unsaturated bond on a Si atom bonded to three other Si atoms, close to the interface of SiO2 on Si(001), 0.7 Å into the Si from interface 2, total charge 0, reaction: Si-F + H2O → Si-OH + HF | DFT-r2SCAN (remark: one path at one site in one model; only H's modes are counted, with one too many at the saddle; not checked against measurements) | zero-point energy contribution to the forward reaction barrier for hydrogen (¹H): -0.100 eV | forward-barrier shift from zero-point motion with deuterium: -0.071 eV | ZPVE correction to the reverse reaction barrier with H: -0.078 eV | zero-point energy correction to the reverse barrier for deuterium: -0.055 eV | ZPE correction to the reaction energy (H): -0.022 eV | ΔE_ZPE (reaction, D): -0.016 eV
pristine RuO2(110) surface, etch step SF6(g) → 2 F (each on 1 Ru) + SF4 (near the surface, with no covalent bond to it) (SF6 breaking its S-F bond), 1.18 nm^2 surface supercell | r²SCAN+rVV10 (remark: r2SCAN+rVV10's magnetism here may be an artefact) | fluorine-sulfur distance in the transition-state geometry, for the bond that breaks: 1.77 Å | lower bound on the imaginary frequency of the transition state: 492 cm-1
amorphous In-Ga-Zn-O (In:Ga:Zn = 2:3:1), O atom (bonded to 4 Ga; 2.62 Å from the defect) at an O vacancy holding two H (charge +2; as one H on metal and a hydroxyl; the missing O was bonded to 1 In, 2 Ga and 1 Zn; nearest metals Ga at 1.8 Å, Ga at 2.3 Å, In at 2.4 Å, Zn at 2.8 Å and Ga at 3.4 Å) | HSE06 on r²SCAN geometries (remark: such values missed their lab check; a learned potential made the glass; the sign means little, as η is near 1) | C_Q (e²qQ/h) of ¹⁷O: -3.63 MHz
P42/nmc-phase ZrO2 whose cation sites are 6.25% Sc and whose anion sites are 3.12% H, unstressed, disorder represented by a single Zr30Sc2O62H2 quasirandom cell | DFT-r2SCAN (remark: the same calculation in r2SCAN+rVV10 missed its lab check) | mean static dielectric constant at fixed strain: 51.3 | minimum principal static dielectric constant (clamped, constant strain): 18.7 | intermediate principal value of the clamped static dielectric tensor: 65.5 | maximum principal value of the clamped static dielectric tensor (constant strain): 69.8
Si-O scission by HO2⁻(aq) (no O-O scission in the anion, SiO2 modeled as the cluster Si(OSiH3)2F-OSiH3), associative attack at 1 molar etchant, with 3 more water molecules included explicitly | LC-ωPBE-D3(BJ)/SMD//B3LYP-D4 (remark: this method missed its lab check; the change with temperature is unreliable; another of the molecules may react from a side branch more easily) | log10 of the pseudo-first-order Eyring rate constant per bond in s⁻¹ at 80 °C and 1 mol/L etchant: 3.0
gas-phase ligand exchange MoCp2Cl2 + AlH3 → MoHCpCl2 + AlH2Cp | r²SCAN-D4//ωB97X-D3(BJ) (remark: not checked against measurements) | enthalpy change at 298 K from the separated reactants to the singlet activated complex of step 2 of 2: -34.7 kJ/mol
pristine RuAl(110) surface, etch step CH3F(g) → CH (on 2 Al and 2 Ru) + F (on 1 Al) + 2 H (each on 1 Al and 2 Ru) (CH3F breaking its C-F bond), 1.00 nm^2 surface supercell | r²SCAN+rVV10 (remark: not checked against measurements; r2SCAN+rVV10's magnetism here may be an artefact) | pre-reaction adsorption energy, negative for a bound state: -0.39 eV | E(product) − E(separated reactants): -3.05 eV
zirconium disilicide [No. 63], O hopping between interstitial positions, parallel to [100] (fastest direction), O2 pressure of 1 bar, dilute-solution approximation, ignoring compound precipitation | r²SCAN+rVV10 + harmonic transition-state theory on rescaled r²SCAN geometries and vibrations (remark: not checked against measurements; an unconverged hop may be higher; beyond the dilute limit, so only a formal value) | log10 permeability in atoms/(m·s) at 100 °C: 27.5 | log10 permeability in atoms/(m·s) at 400 °C: 23.1 | log10 permeability in atoms/(m·s) at 800 °C: 21.2
Mg3CdTe4 [No. 215], Ni dopant on a Cd site (Ni_{Cd}), ordered alloy, under the most favorable growth conditions for the defect, Δμ_Ni = -0.01 eV and Δμ_Cd = -0.63 eV relative to the elemental phases | r²SCAN+rVV10 with HSE06 band edges (remark: not checked against measurements) | defect formation energy at the valence band maximum (q = +1): 0.67 eV | defect formation energy at the valence band maximum (q = 0): 0.99 eV | defect formation energy at the valence band maximum (q = -1): 2.83 eV | defect formation energy at the valence band maximum (q = -2): 6.11 eV | defect formation enthalpy with the Fermi energy at midgap: 0.99 eV
the reaction Co(CH2CHCH2)(CO)3* → Co(CO)3* + CH2CHCH2* on Si-terminated CoSi2(111) precovered with 16.1 Si per nm², 1.49 nm² cell | harmonic transition-state theory on RPBE//rev-vdW-DF2 (remark: may be too fast, as any rise to the separated fragments isn't counted) | base-10 logarithm of the forward reaction rate constant in s⁻¹ at 200 °C: -1.4 | base-10 logarithm of the forward reaction rate constant in s⁻¹ at 300 °C: 1.2 | base-10 logarithm of the forward reaction rate constant in s⁻¹ at 400 °C: 3.1 | log10 of the reactive sticking coefficient at 300 °C: -17.1
HfZrO4 [Pc], vacancy of O next to a vacancy of O, on the O site with 2 Hf + 1 Zr neighbours at a mean 2.11 Å and the O site with 2 Hf + 2 Zr neighbours at a mean 2.19 Å, net spin 1 μB at charge -1 and 0 μB at charge -2, in a metastable form at charge -1 | HISS (remark: one charge is never the lowest (negative U); such values missed their lab check) | photon energy of vertical emission on electron capture at charge -1, if radiative: 0.08 eV | vertical photoionization energy for electron emission from charge state -2: 1.67 eV
bare ruthenium (0001) substrate, band of the antisymmetric N-C stretch of CH3 bonded to N (mixed with the rock of CH3 bonded to N; one mode per cell) at the reacting site before the step NMe2* + H* → HNMe2 (earlier: HNMe2 dissociates at a bond to H), supercell cross-section 1.0 nm² | DFT-PBEsol | mean bond length ⟨r⟩ of the stretching bonds: 1.457 Å
amorphous gallium zinc oxide with an atomic Ga:Zn ratio of 1:5, O atom (bonded to 1 Ga and 3 Zn; to 3 Zn without the defect; 2.57 Å from the defect) at an O vacancy with one H 2.8 Å away (charge -1; as H on metal; the missing O was bonded to 1 Ga and 2 Zn; the metals nearest to the vacant site are Zn at 1.5 Å, Ga at 1.6 Å, Zn at 1.9 Å, Zn at 3.2 Å and Zn at 3.5 Å) | LAK on r²SCAN geometries (remark: such values missed their lab check; a learned potential made the glass; metals trap two of the electrons, and in HSE06 such forms are almost never as stable as charge +1; the sign means little, as η is near 1) | C_Q (e²qQ/h) of ¹⁷O: 2.20 MHz
six-coordinate site of α-AlF3(01-12), ligand transfer F* + BBr3 → Br* + BFBr2, which hands Br to a top Al atom (originally bonded to 6 F), 1.92 nm^2 surface supercell | r²SCAN+rVV10 (remark: not checked against measurements) | energy of the lowest-energy bound state located relative to the separated reactants: -1.56 eV | reaction energy from the most strongly bound state found to the separated products: 1.24 eV
Co at the Σ17 (410)[001] symmetric tilt grain boundary in fcc Cu, substituting for Cu, 3.79 solute atoms per nm² | DFT-PBEsol | cobalt solute magnetic moment: 1.66 μB
heavily vanadium-doped SiGe (F-43m, 1.5×10²¹ dopant atoms/cm³ on 6.25% of the silicon sites), non-SOC calculation, ordered alloy host at its undoped r2SCAN lattice constants, periodic neutral impurity array | LAK on r²SCAN geometries (remark: the same calculation in HSE06 missed its lab check) | computed change in the gap between the host-like VBM and CBM on doping: 0.162 eV
borophosphosilicate glass with three B and two P to 14 Si (modelled as Si28B6P4O75), reaction P-O + CH3OH → P-OCH3 + H-O of one molecule with one P-O bond, at one 1.57 Å bond picked as typical, with the attacked P bonded to 4 O, and the leaving O to 1 P and 1 Si at an angle of 123° to the bond, at the transition state | r²SCAN+rVV10 (remark: the glass is a bond-switching model) | q_Bader(attacked P): 3.64 e | q_Bader(leaving O): -1.49 e | net Bader charge on the reacting molecule's O: -1.26 e | QTAIM charge of the transferred H atom: 0.66 e
reaction Al(MeCp)Cl* → AlCl* + (MeCp)* on Al-terminated D023-ZrAl3(110) | harmonic transition-state theory on RPBE//rev-vdW-DF2 | base-10 logarithm of the forward reaction rate constant in s⁻¹ at 200 °C: 8.0 | base-10 logarithm of the forward reaction rate constant in s⁻¹ at 300 °C: 8.8 | base-10 logarithm of the forward reaction rate constant in s⁻¹ at 400 °C: 9.4 | 300 °C reverse rate constant per site at unit coverages, log10(k/s⁻¹): 8.4
decomposition of surface-bound CH3CH2OH to surface-bound CH2CH2OH and H on Rh(111) with 3.0 coadsorbed PF3 per nm², cell cross-section 1.01 nm^2 | rev-vdW-DF2 (remark: not checked against measurements) | ΔrE for separately adsorbed species: -0.01 eV
amorphous In-Ga-Zn-O (In:Ga:Zn = 2:1:1), O atom (bonded to 1 In, 1 Ga and 1 Zn; 2.79 Å from the defect) at interstitial H (charge -1; as H on metal; nearest metals Ga at 1.6 Å, In at 2.6 Å, Ga at 2.7 Å, Zn at 2.7 Å and Ga at 2.8 Å) | LAK on r²SCAN geometries (remark: such values missed their lab check; a learned potential made the glass; usually not the lowest form at this charge) | C_Q (e²qQ/h) of ¹⁷O: 5.33 MHz
amorphous In-Ga-Zn-O (In:Ga:Zn = 1:1:2), Ga atom (neighbours O at 1.82, 1.83, 1.84 and 1.98 Å; nearest metal Ga at 2.78 Å; 1.79 Å from the defect) at an O vacancy (charge +2; the missing O was bonded to 1 In and 2 Ga; nearest metals Ga at 1.8 Å, In at 2.4 Å, Ga at 2.7 Å, Ga at 3.2 Å and In at 3.6 Å) | LAK on r²SCAN geometries (remark: such values missed their lab check; a learned potential made the glass) | NQCC C_Q for Ga-71: 27.5 MHz | quadrupole asymmetry parameter η: 0.41
amorphous In-Ga-Zn-O (In:Ga:Zn = 3:2:1), In atom (bonded to 5 O; to 6 O without the defect; 2.37 Å from the defect) at an O vacancy (charge +2; the missing O was bonded to 3 In and 1 Ga; nearest metals In at 2.3 Å, In at 2.4 Å, Ga at 2.4 Å, In at 2.5 Å and Ga at 3.7 Å) | DFT-r2SCAN (remark: not checked against measurements; a learned potential made the glass; without the cell's charged background, about 0.2 eV higher per unit of positive charge; with the core hole its sign may differ) | initial-state In 1s core-level shift (CLS) from the mean In binding energy in the defect-free film: 0.36 eV | initial-state In 1s core-level binding energy shift relative to the same atom in the defect-free structure: 0.57 eV
pristine (010) surface of β-Ga2O3, ordered monolayer of the thiol C4H10S (R-SH → RS* + H*, R = butyl, H* on a surface anion), molecular coverage 4.37 nm⁻², 3 per periodic cell | BEEF-vdW on rev-vdW-DF2 geometries (remark: this kind of calculation missed its lab check; such changes were mostly too negative) | ΔΦ (vacuum level shift, no band bending): -1.40 eV
amorphous SiO2 with 4.1 F/nm², etch step (*O)SiF3 + F(g) → *O• + SiF4(g) (F• breaking the last Si-O back bond, from the Si side; once the site has reacted with 1 HF), initial bond lengths at one Si site: Si–F 1.56, 1.56, 1.57 Å, Si–O 1.60 Å, cell area 1.45 nm² | HSE06-D3(BJ)//r²SCAN+rVV10 with a CCSD(T) cluster correction (remark: this method missed its lab check on barriers; one patch of a glass that a learned potential made; one site of one small amorphous model; semilocal DFT tends to lower or remove radicals' barriers; the surface is metastable, as it has a lower form) | activation barrier relative to the adsorbed state: 0.08 eV | apparent activation barrier relative to the separated reactants: 0.25 eV | reverse barrier from the adsorbed products: 0.99 eV | overall activation barrier including product desorption (maximum energy increase from any state to a subsequent one): 0.25 eV